LiTaF<sub>3</sub> (No. 194), -1.6% [1-100] uniaxial strain
functional: DFT (r2SCAN)
N(E) within ~0.2 eV of E<sub>F</sub>: 0.964 states/eV per atom
strain energy: -0.012 meV/atom
longitudinal stress in uniaxial tension (+) or compression (−): -0.010 GPa